First-principles data

| formula | system | theory | remark | unit-cell parameter a [Å] | b-axis lattice parameter [Å] | c lattice parameter [Å] |
|---|---|---|---|---|---|---|
| Hf0.5Zr0.5O2 (polar orthorhombic Pca2₁) doped with Co on 9.38% of the cation sublattice and charge-balanced by vacancies on 4.69% of O sites | stress-free, one quasi-random Zr15Hf14Co3O61 cell | HSE06 | not checked against measurements | 5.212 | 5.050 | 5.076 |